First-principles data

| compound | space group | case | theory | remark | result |
|---|---|---|---|---|---|
| rhombohedral Cu₃TaS₃Te | R3m, no. 160 | - | rev-vdW-DF2 | - | electron effective mass m* 1.18 m_e |
| triclinic C₆Br₄F₈N₂O₆ | P-1, no. 2 | - | HSE06+D3(BJ) | - | theoretical band gap Eg 4.83 eV |
| RhNiPd4 | Amm2 | - | PET-OMat-S (machine-learned potential) | - | compression modulus 171 GPa |
| monoclinic C₁₆H₂₄Br₄CuN₂ | C2, no. 5 | in the unit cell of C₁₆H₂₄Cl₄CuN₂ | r²SCAN | doubtful | reciprocal of the direction-averaged inverse hole effective mass 4.744 m_e |
| tetragonal calcium cobalt osmium oxide Ca₂CoOsO₆ | I4/m, no. 87 | - | MACE-MPA-0 (machine-learned potential) | - | volume per atom 11.9 Å³/atom |
| monoclinic Y-Co-Ni-Sn compound YCoNi₃Sn₆ | Cm, no. 8 | (001) biaxial strain, ε = -3% | GGA-PBEsol | - | theoretical band gap Eg 0.00 eV |
| orthorhombic lead tin sulfide PbSnS₂ | Amm2, no. 38 | (001) biaxial strain, ε = +1% | HSE | doubtful: the k-points may have missed a band edge, or a crossing of bands | theoretical minimum direct energy gap 1.762 eV |
| Hf3Zr3PtSb2 | P-62m | - | r²SCAN | - | formation enthalpy -0.81 eV atom⁻¹ |
| Cu2FeAlO4 | P312 | - | MACE-MPA-0 (machine-learned potential) | - | vt (polycrystal) 3.232 km/s; Debye temperature derived from elastic moduli 480.2 K |
| cubic molybdenum copper selenide MoCu₃Se₄ | P-43m, no. 215 | - | r²SCAN | - | elastic tensor component C44 19.09 GPa; Poisson's ratio (Voigt–Reuss–Hill average) 0.334; longitudinal wave velocity of the polycrystalline aggregate 3.086 km/s; vt (polycrystal) 1.542 km/s; Debye temperature derived from elastic moduli 183.7 K |
| hexagonal calcium silver arsenide CaAgAs | P-6m2, no. 187 | - | GAM | - | formation enthalpy -0.34 eV atom⁻¹ |
| monoclinic chromium iridium telluride CrIr₂Te₄ | C2/m, no. 12 | - | v2-sregTM | - | mean density of states in a window of roughly ±0.2 eV centred on EF 0.400 states/eV per atom; spin polarization near the Fermi level 60.43 %; largest on-site spin moment 3.398 Bohr magnetons |